formula & space group & case & method & HSE06 migration barrier of interstitial H along the lowest-energy path [eV] \\
\hline
Ba$_3$Lu$_2$WO$_9$ & No. 164 & ion: H, by: interstitial, directions: 1 & a search for hops corrected in HSE06 (with a learned potential, which alone relaxed some or all structures) & 0.27 \\
alpha-Ga4GeO8 & C2/m & - & HSE06 (on a learned potential's structures, which DFT didn't relax again where its forces were small, with any size correction from that potential's own relaxations, and in HSE06's lattice) & 0.86 \\